Calculated properties

We ran DFT (r2SCAN) on cubic TaCoSn (space group F-43m, no. 216) (same cell size and shape as VCoSn) and found that its largest spin moment on one atom is 0.000 μB.

When tetragonal Cu2MgSiTe4 (space group I-4, no. 82) is calculated with PBE0+SOC, the volume is 28 Å³/atom.

We ran DFT (PBEsol) on cubic ScZrRhCu (space group F-43m, no. 216) and found that its bulk modulus is 140 GPa.

When orthorhombic CoBiTe (space group Pmn21, no. 31) is calculated with SevenNet-0 (machine-learned potential) (remark: doubtful: it relaxed to a cell whose proportions differ from the given one's by over 8%), the formation energy is -0.1 eV/atom.

We ran DFT (r2SCAN) on trigonal BeZn5S3Te3 (space group P3m1, no. 156) and found that its mean electron effective mass is 0.19 m_e.

We ran DFT (r2SCAN) on cubic Ta2CrCo (space group Fm-3m, no. 225) (same cell size and shape as Ta2CrRu) and found that its density of states within about 0.2 eV of the Fermi level is 0.542 states/eV per atom, its mean Fermi velocity is 3.232 10⁵ m/s, its spin polarisation near the Fermi level is 65.94 % and its largest spin moment on one atom is 1.471 μB.

When Fe8Co3Ni (space group C2/m) is calculated with DFT (r2SCAN), the volume is 12 Å³/atom.

When Ba5Sb4O15 (space group P-3m1) is calculated with r²SCAN+D3(BJ), the calculated smallest direct gap is 0.323 eV.